Calculated properties

thermal ALD of Rh on Rh(211) using Rh(acac)(CO)$_2$ and SiH$_4$, doses: 10 Pa for 2 s then 100 Pa for 10 s, with 5 s purges, acac: acetylacetonate / a mean-field microkinetic model on r²SCAN+rVV10//rev-vdW-DF2 (worse than guessing on published processes) (remark: this model missed its lab check; every site acts as a step edge in the model; the precursor already loosens a ligand as it lands; the model has no sink for the precursor's carbon, so any that stays limits growth; saturation is unsure, as dense layers rebuild the surface; the slab's lower magnetic state isn't used; no growth of Rh, with solid Si favoured; that may be false, as this functional puts deposition too far uphill; not yet steady) / net Rh growth per cycle (100 °C) 0.00 atoms/nm²
thermal ALD of RhSi on Si-terminated MnP-type RhSi(011) (b < a < c) using RhCl3 followed by SiHCl3 and then H2, doses: 10 Pa for 2 s then 100 Pa for 10 s then 100 Pa for 10 s, with 5 s purges / a mean-field microkinetic model on optB88-vdW//rev-vdW-DF2 (worse than guessing on published processes) (remark: this model missed its lab check; growth from the precursor alone may be false; saturation is unsure, as dense layers rebuild the surface; unlimited, CVD-like growth from an endless supply of gas, off the film's composition) / net Rh growth per cycle (200 °C) 7.0 atoms/nm² / net Si growth per cycle (200 °C) 0.0061 atoms/nm² / net Rh growth per cycle (300 °C) 690 atoms/nm² / net Si growth per cycle (300 °C) 0.28 atoms/nm² / net Rh growth per cycle (400 °C) 18000 atoms/nm² / net Si growth per cycle (400 °C) 21 atoms/nm²